Crystal  Symmetry  System  Method  Remark  Result  measured
ZnTe  P6422  Pt substituting for Zn, 1 in 12  DD-RSH-CAM  -  computed widest gap near the Fermi level 0.236 eV; computed gap between filled and empty levels 0.236 eV  undoped ZnTe (cubic, F-43m): band gap 2.28 eV (300 K, direct)
K₂PdSe₂  Immm  Se_Pd× center, 35-atom supercell  DSH  -  computed widest gap near the Fermi level 2.368 eV; computed gap between filled and empty levels 2.368 eV  -
CsVS₂O₈  P3̄  -  HSE06  doubtful  computed widest gap near the Fermi level 3.200 eV  -
zinc-blende InAs  F-43m  Re substituting for In, 3.7% Re  r2SCAN  -  computed widest gap near the Fermi level 0.215 eV; computed gap between filled and empty levels 0.000 eV  undoped InAs (F-43m): band gap 0.35 eV (bulk)
KLiCrO₄  I4̄  W_Cr center, on 1 of 4 sublattice sites  HSE06  -  computed widest gap near the Fermi level 4.665 eV; computed gap between filled and empty levels 4.665 eV  -
Zn₈S₅Se₃  Pmm2  Vac_Se× center (site 2 of 2), 32-atom supercell  r2SCAN  -  computed widest gap near the Fermi level 1.921 eV; computed gap between filled and empty levels 1.921 eV  -
Li₁₀N₃Br  P6̄m2  -  optB88-vdW+SOC  -  computed widest gap near the Fermi level 1.595 eV; computed gap between filled and empty levels 1.595 eV  -
Ga₃Al₂BAs₆  C2  Si_B center, Si doping level: 25%  rev-vdW-DF2  -  computed widest gap near the Fermi level 0.903 eV; computed gap between filled and empty levels 0.000 eV  -
ZrSi₂C₃  Pmm2  -  HSE06  -  computed widest gap near the Fermi level 0.850 eV; computed gap between filled and empty levels 0.850 eV  -
Rb2MoOBr5  I4mm  V substituting for Mo, 1 in 4  r2SCAN  doubtful  computed widest gap near the Fermi level 0.928 eV  -
stannite-type Cu₂CdGeTe₄  -  Mo_Cd center, on 1 of 5 sublattice sites  HSE06  doubtful  computed widest gap near the Fermi level 0.411 eV; net spin moment of the cell 2 μB  -
Sr₂HgP₂  Cmc2₁  -  r2SCAN  -  computed widest gap near the Fermi level 0.710 eV; computed gap between filled and empty levels 0.710 eV  -